First-principles data

With r2SCAN+rVV10, we obtain for Ge3Se2S (Amm2, #38) (-0.8% biaxial strain in the (001) plane) a longest Se–X distance (X = first-shell neighbor) of 2.749 Å and an out-of-plane strain normal to (001) of 0.453 %. With r²SCAN, we obtain for ordered Tl2Cd0.5Hg0.5S2 (P2/m, #10) (remark: without LO-TO splitting) a highest optical phonon frequency at Γ of 369 cm⁻¹. With r2SCAN+D3(BJ), we obtain for Hf2ZrNbS8 (P3m1, #156) (at 8 GPa) a change in cell volume of -12.66 %. With rev-vdW-DF2, we obtain for Hf3AuN (Pm-3m) (+1% biaxial strain in the (110) plane) an electronic density of states near the Fermi level (within about 0.2 eV) of 0.542 states/eV per atom. Calculations on Pb3Zn2CdS3Se3 (Cm, #8) with HSE06 yield a formation energy of -0.58 eV per atom. Calculations on RbMgSb (P4/nmm, #129) with PET-OMAD-S (machine-learned potential) yield a formation energy of -0.59 eV per atom. Calculations on MgCu2HfTe4 (I-42m, #121) with TM yield a formation energy of -0.31 eV per atom. Calculations on hexagonal Gd2O3 (+3.6% shear strain between [11-20] and [1-100]) with r²SCAN yield a maximum spin magnetic moment on a single atom of 6.752 Bohr magnetons, a strain energy E_s of 2.921 meV/atom and a shear stress component of 1.895 GPa. Calculations on HfSn3S7Se (R3m, #160) (-2.4% biaxial strain in the (0001) plane) with HSE06 yield an out-of-plane strain normal to (0001) of 1.068 %. With evGW0@r2SCAN, we obtain for Si7Ge2Sn5 (R3m, #160) (at 3 GPa) a calculated min. direct gap of 0.588 eV. Calculations on In2CdTe2 (P21/m) with OFR2 (remark: doubtful: it includes the strain energy of another functional's geometry) yield a formation energy of -0.22 eV per atom. Calculations on Ba2Au2STeF2 (P4mm) with PBEsol yield an atomic volume of 22.0 Å³ per atom. With TASK, we obtain for MgAl2GeO6 (P-3m1) a calculated electronic band gap of 1.28 eV. Calculations on Ba2Li2HfS5 (C2/m, #12) with r²SCAN yield a mean distance between the lithium site and the 4 closest atoms of 2.406 Å. Calculations on C4H12Si (Pnma, #62) (at 6 GPa) with HSE06+D3 yield an atomic volume of 6.8 Å³ per atom. With r²SCAN, we obtain for Pb2CuWO6 (C2/m, #12) a calculated electronic band gap of 0.78 eV. With PBEsol, we obtain for Nb2CrB6 (P6/mmm) a softest optical mode frequency at q = 0 (negative if unstable) of 173.3 cm⁻¹. Calculations on CsOsBr6 (R-3m, #166) (at 1 GPa) with N12-SX yield a calculated electronic band gap of 1.08 eV. With PET-OMat-S (machine-learned potential), we obtain for Pd2CuGa (P4/mmm, #123) a bulk modulus B of 148 GPa. With DD-r2SCANH, we obtain for C8H6BrN3O2 (P-1) (+2.4% biaxial strain in the (001) plane, other dimensions held) a calculated min. direct gap of 5.683 eV. With r²SCAN, we obtain for CoSc2O (R-3m, #166) (-2% uniaxial strain along [0001]) a cell length a of 3.124 Å, a c-axis lattice parameter of 19.07 Å, a theoretical density of 5.096 g/cm³, a mean NN distance of 2.335 Å, a minimum first-shell distance around Sc of 2.259 Å and a longest Sc–X distance (X = first-shell neighbor) of 2.259 Å. Calculations on CaSiBr6 (R-3, #148) with PET-MAD-S 1.6 (machine-learned potential) yield a formation energy of -1.33 eV per atom. Calculations on TiSn2O6 (P-31m, #162) with r²SCAN yield a C33 of 266.3 GPa, a C44 of 146.3 GPa, a Poisson's ratio (Voigt–Reuss–Hill average) of 0.272, a polycrystalline longitudinal elastic wave velocity v_l of 7.674 km s⁻¹, a polycrystalline shear wave velocity of 4.297 km s⁻¹ and a Debye temperature Θ_D from the average sound velocity of 634.1 K. Calculations on FeAgO4 (I-4, #82) (-0.8% biaxial strain in the (100) plane) with r2SCAN+rVV10 yield an electronic density of states near the Fermi level (within about 0.2 eV) of 0.343 states/eV per atom, a spin polarization ratio near the Fermi energy of 60.74 % and a maximum spin magnetic moment on a single atom of 1.099 Bohr magnetons.